Al$_2$GaP$_3$ (#44), at 8 GPa / r2SCAN meta-GGA (remark: without LO-TO splitting) / highest zone-center phonon frequency 495 cm⁻¹
WC-type molybdenum mononitride (#187), under +2.25% shear between [1-100] and [11-20] / DFT-LDA (remark: without LO-TO splitting) / highest zone-center phonon frequency 525 cm⁻¹